Within ωB97M-V//ωB97X-D3(BJ), gaseous RuH(hfac)(CO)2⁻ (anion of: dicarbonyl(hexafluoroacetylacetonato)hydridoruthenium) is found to have a lowest-energy spin multiplicity of 2. Within HSE06 (relaxed in HSE06), O-vacancy defect in a-In-Hf-Zn-O of metal composition In:Hf:Zn = 3:1:2 (atomic) (remark: a learned potential made the glass; probably too shallow; leaves out levels buried in the valence band; some of its traps are shallow in r2SCAN, and may ionise in a larger cell) is found to have an inter-site standard deviation of the occupied defect-state Kohn-Sham eigenvalue, charge 0 of 0.38 eV. Within harmonic transition-state theory on r2SCAN+rVV10//rev-vdW-DF2, Rh(acac)3* ⟶ Rh(CH3C(O)CHC(CH2)O)(acac)2* + H* over Rh(211) at a precoverage of 5.6 NH nm⁻² (1.78 nm² cell, acac: acetylacetonate) (remark: the same calculation in rev-vdW-DF2 missed its lab check on clean surfaces' barriers; the slab's lower magnetic state isn't used; may be too fast, as any rise to the separated fragments isn't counted) is found to have a log10 of the forward rate constant in s⁻¹ at 200 °C of 7.2, a log10 of the forward rate constant in s⁻¹ at 300 °C of 8.0 and a log10 of the forward rate constant in s⁻¹ at 400 °C of 8.5. the water-mediated scission of the Si–O bond in the silicon model cluster SiH2(SiH3)–OH in the aqueous phase (3 further explicit waters, in pure water, associative path) was studied in DLPNO-CCSD(T)/CBS//B3LYP-D4 plus ωB97M-V/SMD solvation (remark: this method missed its lab check), where its G(reactant complex) − G(separated reactants) at 25 °C equals 18.5 kJ mol⁻¹, its ΔG_IM relative to the sum of the isolated reactants (adduct intermediate, T = 25 °C) equals 111.7 kJ mol⁻¹ and its ΔG of the product complex vs. separated reactants (25 °C) equals 17.1 kJ mol⁻¹.